{"compound": "rhombohedral ZrGeO4", "space_group": "R-3m, rhombohedral", "method": "rigid-ion Morse (force field)", "bulk modulus [GPa]": 284, "experiment": "ZrGeO4 (I41/a): bulk modulus 238 GPa"}